Calculated properties

Na₂LiH₂At (I4/mmm, #139) by HISS (remark: doubtful: it includes the strain energy of another functional's geometry) → energy of mixing from Na3H2At and Li3H2At in the I4/mmm structure -7.656 meV/atom